With DFT (PBEsol), we obtain for a random distribution of interstitial oxygen in PtSi (Pnma, no. 62) (N_defects/N_sites = 3.0/100) (remark: the perfect host distorts too; many defects may have changed form on relaxing) a minimum interatomic distance r_min for O-O pairs of 2.68 Å, a smallest separation between any oxygen atom and its nearest platinum neighbour of 2.11 Å, a smallest separation between any oxygen atom and its nearest silicon neighbour of 1.66 Å, a minimum interatomic distance r_min for Pt-Pt pairs of 2.63 Å, a smallest separation between any platinum atom and its nearest silicon neighbour of 2.29 Å and a minimum interatomic distance r_min for Si-Si pairs of 2.59 Å.
With DFT (PBEsol), we obtain for randomly placed interstitial O atoms in Al3Sc (Pm-3m) (12.0 per 100 lattice sites) a minimum interatomic distance r_min for O-O pairs of 2.51 Å, a smallest separation between any oxygen atom and its nearest scandium neighbour of 2.08 Å, a smallest separation between any oxygen atom and its nearest aluminum neighbour of 1.80 Å, a minimum interatomic distance r_min for Sc-Sc pairs of 3.84 Å, a smallest separation between any scandium atom and its nearest aluminum neighbour of 2.69 Å and a minimum interatomic distance r_min for Al-Al pairs of 2.71 Å.
With DFT (PBEsol), we obtain for randomly placed interstitial O atoms in TiSi2 (Cmcm) (3.0 per 100 lattice sites) a minimum interatomic distance r_min for O-O pairs of 2.39 Å, a smallest separation between any oxygen atom and its nearest titanium neighbour of 2.00 Å, a smallest separation between any oxygen atom and its nearest silicon neighbour of 1.66 Å, a minimum interatomic distance r_min for Ti-Ti pairs of 3.22 Å, a smallest separation between any titanium atom and its nearest silicon neighbour of 2.38 Å and a minimum interatomic distance r_min for Si-Si pairs of 2.38 Å.
Calculations on a random distribution of interstitial oxygen in TiSi (Pnma, no. 62) (N_defects/N_sites = 6.2/100) with DFT (PBEsol) yield a minimum interatomic distance r_min for O-O pairs of 2.45 Å, a smallest separation between any oxygen atom and its nearest silicon neighbour of 1.67 Å, a smallest separation between any oxygen atom and its nearest titanium neighbour of 1.95 Å, a minimum interatomic distance r_min for Si-Si pairs of 2.24 Å, a smallest separation between any silicon atom and its nearest titanium neighbour of 2.46 Å and a minimum interatomic distance r_min for Ti-Ti pairs of 3.04 Å.
With DFT (PBEsol), we obtain for O randomly substituted for N in HfN (Fm-3m, no. 225) (N-site fraction 24%, overall site fraction 12.0/100) a minimum interatomic distance r_min for O-O pairs of 2.96 Å, a smallest separation between any oxygen atom and its nearest nitrogen neighbour of 2.98 Å, a smallest separation between any oxygen atom and its nearest hafnium neighbour of 2.20 Å, a minimum interatomic distance r_min for N-N pairs of 3.11 Å, a smallest separation between any nitrogen atom and its nearest hafnium neighbour of 2.14 Å and a minimum interatomic distance r_min for Hf-Hf pairs of 2.96 Å.
With DFT (PBEsol), we obtain for O randomly substituted for N in Mo2N (I4_1/amd, no. 141) (N-site fraction 19%, overall site fraction 6.2/100) (remark: the perfect host distorts too; even the perfect host changes shape in PBEsol, so it may not keep this structure) a minimum interatomic distance r_min for O-O pairs of 2.62 Å, a smallest separation between any oxygen atom and its nearest nitrogen neighbour of 2.66 Å, a smallest separation between any oxygen atom and its nearest molybdenum neighbour of 2.07 Å, a minimum interatomic distance r_min for N-N pairs of 2.73 Å, a smallest separation between any nitrogen atom and its nearest molybdenum neighbour of 2.01 Å and a minimum interatomic distance r_min for Mo-Mo pairs of 2.62 Å.
Calculations on randomly placed interstitial O atoms in MoSi2 (I4/mmm) (3.2 per 100 lattice sites) with DFT (PBEsol) yield a minimum interatomic distance r_min for O-O pairs of 2.33 Å, a smallest separation between any oxygen atom and its nearest molybdenum neighbour of 2.02 Å, a smallest separation between any oxygen atom and its nearest silicon neighbour of 1.65 Å, a minimum interatomic distance r_min for Mo-Mo pairs of 3.01 Å, a smallest separation between any molybdenum atom and its nearest silicon neighbour of 2.41 Å and a minimum interatomic distance r_min for Si-Si pairs of 2.33 Å.
Calculations on randomly placed O atoms on N sites in Ta2N (P-3m1) (12.1 per 100 lattice sites, or 36% of the N sites) with DFT (PBEsol) (remark: a cell changed shape, which a film might not allow) yield a minimum interatomic distance r_min for O-O pairs of 2.78 Å, a smallest separation between any oxygen atom and its nearest nitrogen neighbour of 2.80 Å, a smallest separation between any oxygen atom and its nearest tantalum neighbour of 2.19 Å, a minimum interatomic distance r_min for N-N pairs of 2.87 Å, a smallest separation between any nitrogen atom and its nearest tantalum neighbour of 2.15 Å and a minimum interatomic distance r_min for Ta-Ta pairs of 2.73 Å.
Calculations on randomly placed interstitial O atoms in RuSi (Pm-3m) (6.1 per 100 lattice sites) with DFT (PBEsol) yield a minimum interatomic distance r_min for O-O pairs of 2.33 Å, a smallest separation between any oxygen atom and its nearest ruthenium neighbour of 2.00 Å, a smallest separation between any oxygen atom and its nearest silicon neighbour of 1.62 Å, a minimum interatomic distance r_min for Ru-Ru pairs of 2.68 Å, a smallest separation between any ruthenium atom and its nearest silicon neighbour of 2.27 Å and a minimum interatomic distance r_min for Si-Si pairs of 2.52 Å.